Formula, Symmetry, Case, Method, "Distance from the Bi atom to its nearest neighbour, In (charge 0) [Å]", Displacement of the Bi atom from the lattice site (charge 0) [Å], "Distance from the Bi atom to its nearest neighbour, In (charge -1) [Å]", Displacement of the Bi atom from the lattice site (charge -1) [Å]
gamma-indium monoselenide, "R3m, No. 160", "point defect Bi_Se, lattice site of multiplicity 3 and Wyckoff letter a, bonded to 3 In, bond lengths averaging 2.65 Å", r2SCAN+rVV10, 2.84, 0.44, 2.84, 0.50